Compound & Symmetry & System & Theory & Remark & Energy difference E − E(FM start) [meV per Fe atom] \\
\hline
FeTaTe₃ & P2₁/m & ferromagnetic (010) sheets with alternating magnetization & HSE06+D3(BJ) & doubtful: it includes the strain energy of another functional's geometry & -98.80 \\
Cs₂FeF₆ & P3̄m1 & spin polarization neglected & r²SCAN & doubtful: it includes the strain energy of another functional's geometry & 1480 \\
FeGaIn & Pmmm & ferromagnetic (010) sheets with alternating magnetization & OFR2 & doubtful: it includes the strain energy of another functional's geometry & -30.50 \\
Fe₃Au₈ & C2/m & spin polarization neglected & PBEsol & - & 990.5 \\
TaNbFe₄Pt₂ & P4/mmm & spin polarization neglected & SCAN+rVV10 & doubtful: it includes the strain energy of another functional's geometry & 313.7 \\
Fe₂ZnAl & I4/mmm & ferromagnetic (110) sheets with alternating magnetization & LDA & doubtful: it includes the strain energy of another functional's geometry & 93.91 \\
Zr₅PtFe₄ & P4/mmm & ferromagnetic (110) sheets with alternating magnetization & r²SCAN & doubtful: it includes the strain energy of another functional's geometry & 107.0 \\
Fe₂Pt₃Al & Cmmm & spin polarization neglected & r²SCAN & doubtful: it includes the strain energy of another functional's geometry & 1530 \\
Ta₂WFe & P4/mmm & ferromagnetic (110) sheets with alternating magnetization & BLYP+SOC & doubtful: it includes the strain energy of another functional's geometry & 51.27 \\
Fe₅Pt₆Pd & Cmmm & ferromagnetic (100) sheets with alternating magnetization & GAM & doubtful: it includes the strain energy of another functional's geometry & 271.3 \\
Fe₆BP₂ & P6̄2m & spin polarization neglected & AM05 & doubtful: it includes the strain energy of another functional's geometry & 99.84 \\
Nb3WFe2 & P4/mmm & spins alternating (100) planes & LDA & doubtful: it includes the strain energy of another functional's geometry & -20.09 \\
Fe₂InGa₃Se₈ & C2 & spin polarization neglected & r²SCAN & doubtful: it includes the strain energy of another functional's geometry & 2154 \\
ZrTa₂Fe₃ & P4/mmm & ferromagnetic (110) sheets with alternating magnetization & r2SCAN+SOC & doubtful: it includes the strain energy of another functional's geometry & 63.71 \\
Fe₃Pd₅ & Cmmm & spin polarization neglected & LAK & doubtful: it includes the strain energy of another functional's geometry & 2530 \\
PtPd₃Fe₄ & I4/mmm & ferromagnetic (001) sheets with alternating magnetization & rMS-RPBEl & doubtful: it includes the strain energy of another functional's geometry & 47.29 \\
L12 FePd₃ & - & ferromagnetic (111) sheets with alternating magnetization & LDA & doubtful: it includes the strain energy of another functional's geometry & 146.8 \\
Ta₃Nb₂Fe & Cmmm & spin polarization neglected & r2SCAN+rVV10 & doubtful: it includes the strain energy of another functional's geometry & 156.9 \\
YbFe₂Ge₂ & I4/mmm & ferromagnetic (110) sheets with alternating magnetization & PBEsol+SOC & doubtful: it includes the strain energy of another functional's geometry & 2.99 \\
Fe₁₀Si & C2/m & spin polarization neglected & mBEEF & doubtful: it includes the strain energy of another functional's geometry & 685.6 \\
Fe₃Si & Fm3̄m & ferromagnetic (110) sheets with alternating magnetization & rev-vdW-DF2 & doubtful: it includes the strain energy of another functional's geometry & 95.40 \\
FePd₃Pt₅ & Imm2 & spin polarization neglected & LDA & doubtful: it includes the strain energy of another functional's geometry & 1180 \\
Fe₁₂GaGe₃ & Imm2 & spin polarization neglected & r²SCAN & doubtful: it includes the strain energy of another functional's geometry & 835.0 \\
NaFe₂BiO₆ & R3 & spin polarization neglected & LDA & doubtful: it includes the strain energy of another functional's geometry & 350.4 \\